First-principles data

Ruddlesden-Popper Al$_{2}$Ho$_{2}$SrO$_{7}$ by HSE06 hybrid DFT (remark: 4f levels left out) => computed minimum vertical gap between the valence and conduction bands 6.08 eV
V$_{3}$Ti$_{4}$ (No. 11) by r2SCAN meta-GGA => largest local moment 2.06 Bohr magnetons, saturation magnetisation μ_0M_s 0.00 T, absolute value of the spin polarization at E$_{F}$ 0.00 %
Ti$_{15}$Sr$_{4}$Ba$_{12}$SiO$_{48}$ (No. 8) by r2SCANh => computed energy band gap 3.14 eV
Fe$_{2}$CeSi$_{2}$ (No. 139) by r2SCAN meta-GGA => V/N 16.4 Å^3/atom
SnPd$_{5}$Sc(112) (No. 123), slab: large by RPBE => RPBE ΔE$_{ads}$(*O) 0.23 eV, ΔE$_{ads}$(OH) at the RPBE level -0.54 eV, ΔE_O* − ΔE_OH* from RPBE 0.77 eV
eta-Ni$_{3}$Ti (No. 194), neutral vacant Ni site by r2SCAN meta-GGA => ΔM$_{tot}$ per vacancy 0.00 Bohr magnetons
Nd₂PdO₄(311) surface (No. 64) by r2SCAN meta-GGA => surface energy per unit area 1.16 J/m^2
Ca$_{5}$TiSn$_{4}$B$_{10}$O$_{30}$ (No. 2) by r2SCAN meta-GGA => bulk elastic modulus 129 GPa
V$_{16}$Mg$_{3}$CuO$_{36}$ (No. 1) by r2SCAN+U => E$_{form}$ -2.42 eV per atom
HgAg$_{2}$GeTeSe$_{3}$ (No. 1) by a fit to the RPA's screening (on r2SCAN's bands) => inverse screening length 1.20 Å⁻¹
holmium titanate pyrochlore by PBE0 => static relative permittivity 137.4
ZnAg$_{2}$SiTe$_{4}$ (No. 82), neutral vacant Zn site, Zn-rich by r2SCAN meta-GGA => defect formation energy 1.78 eV
Rh$_{3}$NiMg$_{4}$(01$\bar{1}$2) (No. 166), no spin by r2SCAN meta-GGA => surface energy per unit area 1.87 J/m^2
Hg2Cd2ZnTe5 (I-4m2) by r2SCAN+rVV10 => Wulff shape elongation 1, flatness of the equilibrium crystal shape 1.436, largest {hkl} Wulff area fraction 38 %, weighted surface energy γ̄ (Wulff shape) 0.30 J/m^2, 5 nm particle formation energy -0.282 eV per atom, sphericity of the Wulff shape 0.89
Zr3Ag4Zn2 (Cccm) by r2SCAN meta-GGA => crystal density 8.62 g/cm³, E$_{compound}$ − E$_{competing}$ phases 24 meV atom⁻¹, cohesive energy 3.65 eV per atom, total DOS at the Fermi energy 0.33 per eV per atom
Be15PbSi16As32 (I-4) by r2SCAN meta-GGA => E$_{form}$ -0.24 eV per atom